Simulation summary

Y₂GeI₂ (R-3m, rhombohedral), atomically thin sheet, 2-layer-thick film by PBE+D3(BJ) => mean distance to the nearest neighbour 2.979 Å, height between the outermost atoms 17.59 Å, mean spacing of the layers 10.48 Å
Au₅CuSn₆(10-10) surface (P-3m1, trigonal), slab thickness = 3.7 Å by r²SCAN => work function 4.47 eV
Fe₄Ni₃(110) surface (C2/m, monoclinic), slab thickness = 7.9 Å by MACE-MPA-0 (machine-learned potential) => surface energy 2.30 J/m2
wurtzite CdSe (P63mc), (10-10) surface, 15.2 Å film by MS2 => electron affinity 4.52 eV [experimental value: CdSe (wurtzite, P63mc): electron affinity 4.95 eV (300 K)]